At the SevenNet-l3i5 (machine-learned potential) level, InAlS3 (R32) shows a shear modulus (Hill average) of 28.45 GPa, a Young's modulus (Hill average) of 76.67 GPa, an elastic constant C11 of 133.1 GPa, an elastic constant C12 of 73.05 GPa, an elastic constant C13 of 53.24 GPa and an elastic constant C33 of 130.1 GPa.
At the SevenNet-l3i5 (machine-learned potential) level, Co2Ag2AlSb (P3m1) shows a shear modulus (Hill average) of 19.07 GPa, a Young's modulus (Hill average) of 53.46 GPa, an elastic constant C11 of 163.5 GPa, an elastic constant C12 of 90.50 GPa, an elastic constant C13 of 72.81 GPa and an elastic constant C33 of 84.81 GPa.
At the PET-OMat-S+D3(BJ) (machine-learned potential) level, Zn3HgS3Se (Pm) shows a shear modulus (Hill average) of 24.84 GPa, a Young's modulus (Hill average) of 66.16 GPa, a Poisson's ratio (Hill average) of 0.332, a longitudinal speed of sound in a polycrystal of 4.249 km/s, a transverse speed of sound in a polycrystal of 2.131 km/s and an elastic Debye temperature of 255.1 K.
At the MACE-MPA-0 (machine-learned potential) level, CuZn5O6 (P3m1) shows a shear modulus (Hill average) of 33.58 GPa, a Young's modulus (Hill average) of 92.70 GPa, an elastic constant C11 of 181.9 GPa, an elastic constant C12 of 115.0 GPa, an elastic constant C13 of 95.52 GPa and an elastic constant C33 of 187.3 GPa.
At the GFN1-xTB (tight binding) level, In3P2As (P3m1) shows a shear modulus (Hill average) of 20.57 GPa, a Young's modulus (Hill average) of 55.60 GPa, an elastic constant C11 of 94.10 GPa, an elastic constant C12 of 48.99 GPa, an elastic constant C13 of 43.55 GPa and an elastic constant C33 of 101.4 GPa.
According to PET-OMAD-S (machine-learned potential), Ru5Pt3 (Pmm2) has a shear modulus (Hill average) of 134.5 GPa and a Young's modulus (Hill average) of 351.3 GPa.
According to PET-OMat-S (machine-learned potential), Cd3Cu3S5Se (Cm) has a shear modulus (Hill average) of 13.68 GPa and a Young's modulus (Hill average) of 38.22 GPa.
At the MACE-MPA-0+D3(BJ) (machine-learned potential) level, PbSi2N4 (Imma) shows a shear modulus (Hill average) of 128.6 GPa, a Young's modulus (Hill average) of 325.4 GPa, a Poisson's ratio (Hill average) of 0.265, a longitudinal speed of sound in a polycrystal of 7.489 km/s, a transverse speed of sound in a polycrystal of 4.232 km/s and an elastic Debye temperature of 638.9 K.